Calculated properties

LDA gives the CsCl-type AgCd (110) surface (film 9.4 angstroms in thickness) (remark: doubtful: the cells may differ in a second way, such as a distortion that only some of them made, so their differences needn't come from the stated change) a work function of 4.71 eV.
AM05 gives the HfZr3Sb2P2 (11-20) surface (space group P3m1, trigonal) (film 7.6 angstroms in thickness) a work function of 3.73 eV.
MS-B86bl predicts that the CsRbAuP (010) surface (space group Ama2, orthorhombic) (film 19.0 angstroms in thickness) has a work function of 1.86 eV.
r2SCAN+rVV10 gives the (101) surface of La3Cu4P4O2 (space group I4/mmm) (11.8 Å film) a work function of 4.22 eV.
PBEsol predicts that the (11-20) surface of BaSrPd2P2 (space group P-3m1) (6.2 Å film) has a work function of 3.15 eV.
vdW-DF2 gives the Mg2PtSn (110) surface (space group P4/mmm, tetragonal) (film 8.9 angstroms in thickness) a work function of 4.34 eV.
PBEsol predicts that the Ta3NbV (010) surface (space group C2/m, monoclinic) (film 6.8 angstroms in thickness) has a work function of 4.80 eV.
r²SCAN gives the (0001) surface of Ta2W5 (space group R-3m) (19.3 Å film) a work function of 4.21 eV.
HSE06 predicts that the V3Ru (110) surface (space group Fm-3m, cubic) (film 10.4 angstroms in thickness) has a work function of 4.77 eV.
BEEF-vdW predicts that the Ti6Sn2O (111) surface (space group Fm-3m, cubic) (film 19.1 angstroms in thickness) has a work function of 4.40 eV.
AM05 gives the MnAu8Cu2 (001) surface (space group C2/m, monoclinic) (film 12.1 angstroms in thickness) a work function of 4.38 eV.
PBEsol gives the Nb5Mo4 (10-10) surface (space group P-3m1, trigonal) (film 7.8 angstroms in thickness) a work function of 3.89 eV.